Computed values

r2SCAN+rVV10 with HSE06 band edges predicts that Pt (111)/AlF₃ (0001) (remark: this method failed a lab check: a barrier's change between two metals on one substrate) has an Ec − EF at the interface of 4.41 eV and an EF − Ev at the interface of 6.34 eV.
r2SCAN+rVV10 with HSE06 band edges predicts that ZrTe (101̄0)/ZnAl₂O₄ (110) (remark: this method failed a lab check: a barrier's change between two metals on one substrate) has an Ec − EF at the interface of 2.06 eV and an EF − Ev at the interface of 3.98 eV.
r2SCAN+rVV10 with HSE06 band edges gives FeAl₆ (100)/YNiSb (110) (remark: this method failed a lab check: a barrier's change between two metals on one substrate) an Ec − EF at the interface of 0.307 eV and an EF − Ev at the interface of 0.0940 eV.
r2SCAN with HSE06 band edges predicts that ZrSi in contact with AlP (001) (remark: this method failed a lab check: a barrier's change between two contacts on one III–V crystal; this method failed a lab check: a barrier's change between two nitrides or other such compounds on Si or Ge) has an Ec − EF at the interface of 0.339 eV and an EF − Ev at the interface of 1.92 eV.
r2SCAN+rVV10 with HSE06 band edges gives P-6m2 NbN(10-10) on P21/m Zn3Mo2O9(001) (remark: this method failed a lab check: a barrier's change between two metals on one substrate) an Ec − EF at the interface of 2.17 eV and an EF − Ev at the interface of 2.23 eV.
r2SCAN+rVV10 with HSE06 band edges gives Ni (111)/Sr-terminated SrZrO₃ (101) (orthorhombic perovskite type) an Ec − EF at the interface of 2.05 eV.
r2SCAN+rVV10 with HSE06 band edges predicts that MoSe₂ monolayer/Cd (0001) (remark: this method failed a lab check: a barrier's change between two contacts, against spectra) has an Ec − EF at the interface of 0.370 eV and an EF − Ev at the interface of 1.44 eV.
r2SCAN+rVV10 with HSE06 band edges predicts that Fm-3m Ir(111) on Fm-3m Rb2SnCl6(111) (remark: this method failed a lab check: a barrier's change between two metals on one substrate) has an Ec − EF at the interface of 0.913 eV and an EF − Ev at the interface of 2.86 eV.
r2SCAN+rVV10 with HSE06 band edges gives Al (110)/Li₂ZrF₆ (101̄0) (remark: this method failed a lab check: a barrier's change between two metals on one substrate) an Ec − EF at the interface of 2.21 eV and an EF − Ev at the interface of 6.77 eV.
r2SCAN+rVV10 with HSE06 band edges predicts that ScAl₃ (110)/YCuO₂ (112̄2), fit 2 (remark: this method failed a lab check: a barrier's change between two metals on one substrate) has an Ec − EF at the interface of 0.999 eV and an EF − Ev at the interface of 2.93 eV.
r2SCAN+rVV10 with HSE06 band edges predicts that GaSe monolayer/Tl (101̄0) (remark: this method failed a lab check: a barrier's change between two contacts, against spectra) has an Ec − EF at the interface of 0.519 eV and an EF − Ev at the interface of 2.47 eV.
r2SCAN+rVV10 with HSE06 band edges predicts that Li (110)/ThCu₂P₂ (0001) (remark: this method failed a lab check: a barrier's change between two metals on one substrate) has an Ec − EF at the interface of -0.0781 eV and an EF − Ev at the interface of 0.427 eV.
r2SCAN+rVV10 with HSE06 band edges predicts that Fm-3m Au(110) on R-3m KTbS2(10-14) (remark: this method failed a lab check: a barrier's change between two metals on one substrate; 4f levels left out) has an Ec − EF at the interface of 1.06 eV and an EF − Ev at the interface of 2.08 eV.
r2SCAN+rVV10 with HSE06 band edges predicts that TiRu (111)/AgScSe₂ (101̄0) (remark: this method failed a lab check: a barrier's change between two metals on one substrate) has an Ec − EF at the interface of 0.603 eV and an EF − Ev at the interface of 0.748 eV.
r2SCAN+rVV10 with HSE06 band edges gives Pd (100)/Bi₂O₃ (101̄) (remark: this method failed a lab check: a barrier's change between two metals on one substrate) an Ec − EF at the interface of 1.83 eV and an EF − Ev at the interface of 1.23 eV.
r2SCAN+rVV10 with HSE06 band edges gives PrB₆ (111)/GaPO₄ (0001) (remark: this method failed a lab check: a barrier's change between two metals on one substrate; 4f levels left out) an Ec − EF at the interface of 2.62 eV and an EF − Ev at the interface of 4.09 eV.
r2SCAN+rVV10 with HSE06 band edges predicts that Co₂AlSi₂ (112̄0)/Ga₂AsP (100) [zincblende (110)], fit 2 (remark: this method failed a lab check: a barrier's change between two metals on one substrate) has an Ec − EF at the interface of 0.985 eV and an EF − Ev at the interface of 0.774 eV.
r2SCAN+rVV10 with HSE06 band edges gives Fm-3m Fe3Si(110) on P21/m Bi2In4S9(001) (remark: this method failed a lab check: a barrier's change between two metals on one substrate) an Ec − EF at the interface of 0.318 eV and an EF − Ev at the interface of 1.99 eV.
r2SCAN with HSE06 band edges gives Cr₃Ge in contact with Ge (111) an Ec − EF at the interface of 0.614 eV and an EF − Ev at the interface of 0.0389 eV.
r2SCAN with hybrid band edges predicts that a 4H-SiC channel with an a-Ta₀.₈Si₀.₂O₂.₀₆N₀.₂₃ dielectric (remark: a learned potential made the glass; this method failed a lab check: barrier for electrons) has a conduction-band offset (insulator minus the semiconductor) of 0.196 eV.
r2SCAN+rVV10 with HSE06 band edges gives Cmcm TaB(010) on P42/mnm TiO2(100) (remark: this method failed a lab check: a barrier's change between two metals on one substrate) an Ec − EF at the interface of 0.455 eV and an EF − Ev at the interface of 2.92 eV.
r2SCAN+rVV10 with HSE06 band edges predicts that P63/mcm Zr5Ge3(10-10) on Fddd Ag2SO4(011) (remark: this method failed a lab check: a barrier's change between two metals on one substrate) has an Ec − EF at the interface of 0.152 eV and an EF − Ev at the interface of 3.01 eV.
r2SCAN with HSE06 band edges predicts that Li in contact with Ge (100) has an Ec − EF at the interface of 0.103 eV and an EF − Ev at the interface of 0.549 eV.
r2SCAN+rVV10 with HSE06 band edges predicts that ZrNi₃ (101̄1)/ScAlN₂ (010) [wurtzite (10-10)] (remark: this method failed a lab check: a barrier's change between two metals on one substrate) has an Ec − EF at the interface of 2.10 eV and an EF − Ev at the interface of 2.11 eV.
r2SCAN+rVV10 with HSE06 band edges predicts that Au (111)/CsCuO (110) (remark: this method failed a lab check: a barrier's change between two metals on one substrate) has an Ec − EF at the interface of 1.57 eV and an EF − Ev at the interface of 0.619 eV.
r2SCAN with HSE06 band edges predicts that Ta on SiGe(001) has an Ec − EF at the interface of 0.559 eV and an EF − Ev at the interface of 0.475 eV.
r2SCAN+rVV10 with HSE06 band edges gives CuMnAs (001)/LiAlSi (100) (remark: this method failed a lab check: a barrier's change between two metals on one substrate) an Ec − EF at the interface of 0.243 eV and an EF − Ev at the interface of 0.220 eV.
r2SCAN+rVV10 with HSE06 band edges gives Fm-3m Rh(111) on I-4 BAsO4(100), fit 2 (remark: this method failed a lab check: a barrier's change between two metals on one substrate) an Ec − EF at the interface of 0.682 eV and an EF − Ev at the interface of 6.06 eV.
r2SCAN+rVV10 with HSE06 band edges predicts that Fm-3m CoSi2(110) on Pnma GdGaO3(100) (remark: this method failed a lab check: a barrier's change between two metals on one substrate; 4f levels left out) has an Ec − EF at the interface of 1.47 eV and an EF − Ev at the interface of 4.35 eV.
r2SCAN+rVV10 with HSE06 band edges gives Rh (111)/SiO₂ (100) [I4̄2d] (remark: this method failed a lab check: a barrier's change between two metals on one substrate) an Ec − EF at the interface of 3.79 eV and an EF − Ev at the interface of 4.03 eV.
r2SCAN+rVV10 with HSE06 band edges predicts that Mo₅Si₃ (100)/SrSi₆N₈ (100) (remark: this method failed a lab check: a barrier's change between two metals on one substrate) has an Ec − EF at the interface of 1.86 eV and an EF − Ev at the interface of 2.58 eV.
r2SCAN+rVV10 with HSE06 band edges gives Fm-3m NbN(100) on Ia-3 AgSbF6(100), fit 2 (remark: this method failed a lab check: a barrier's change between two metals on one substrate) an Ec − EF at the interface of 0.116 eV and an EF − Ev at the interface of 3.22 eV.